First-principles data

Task: estimate the transition-state theory on optB88-vdW//r²SCAN+rVV10 result for the reaction C4H3S* + H2 → thiophene + H* at a full inhibitor layer of thiophene (bound by thiophene → C4H3S* + ½ H2; 3.9 per nm²) on clean TiN(100) (1.78 nm² surface unit cell, gas-phase pressure of 10 Pa) (remark: r2SCAN+rVV10 missed its lab check on layers' densities and losses).
Answer: Arrhenius parameter Ea for the rate constant from the adsorbed state at 250 °C 0.61 eV, log10 of the forward rate constant from the adsorbed state (s⁻¹) at 250 °C 5.8, log10 of the reverse rate constant in s⁻¹ at 250 °C 7.4 and log10 of the reactive sticking coefficient at 250 °C -8.0

Task: estimate the transition-state theory on rev-vdW-DF2//r²SCAN+rVV10 result for the reaction O-H* + HfCl4 → O-HfCl3* + HCl at a full inhibitor layer of p-toluidine (bound by toluidine + OH* → C7H8N* + H2O; 4.2 per nm²) on amorphous HfO2 with 6.7 OH per nm² (1.19 nm² cell, gas at 10 Pa) (remark: not checked against measurements; an unconfirmed saddle; one patch of a glass that a learned potential made; other bonds change too; with estimated vibrations).
Answer: log10 of the forward rate constant from the adsorbed state (s⁻¹) at 250 °C -6.9

Q: What does transition-state theory on r²SCAN+rVV10 give for the reaction C4H10N* + H2O → BuNH2 + OH* at a full inhibitor layer of butylamine (bound by BuNH2 → C4H10N* + ½ H2; 6.1 per nm²) on bare tungsten(110) (1.48 nm² surface unit cell, gas-phase pressure of 10 Pa) (remark: this method missed its lab check on layers' densities and losses; the loss may only thin the layer)?
A: The log10(r_net / s⁻¹) per site at 150 °C, competing reactions neglected is -4.8, the log10(r_net / s⁻¹) per site at 250 °C, competing reactions neglected is -3.6, the log10(r_net / s⁻¹) per site at 350 °C, competing reactions neglected is -2.8 and the log10(r_net / s⁻¹) per site at 450 °C, competing reactions neglected is -2.2.

Q: What does transition-state theory on ωB97M-V//r²SCAN+rVV10 give for the reaction O-H* + Cu(dmap)2 → O-Cu(dmap)* + Hdmap (Cu(dmap)2 = bis(1-dimethylamino-2-propoxo)copper) on a-SiO₂ with an OH site density of 4.1 sites/nm² (1.45 nm² surface unit cell, gas-phase pressure of 10 Pa) (remark: not checked against measurements; one patch of a glass that a learned potential made; the slab has a lower form)?
A: The kB T² d ln k_des/dT for the gaseous product at 250 °C is 1.12 eV and the log10[k_des(product) (s⁻¹)] at 250 °C is 8.3.